Computed values

Crystal; Space group; Method; E_form [eV atom⁻¹]
Cu2Ga2TeS3; C2; r²SCAN; -0.58
tetragonal Ba₂CaWO₆; #87; r²SCAN; -3.07
monoclinic ordered Sn₀.₈₇₅Si₀.₁₂₅O₂; #5; r²SCANh; -1.93
tetragonal BeCdSi₂As₄; #121; HSE06; -0.17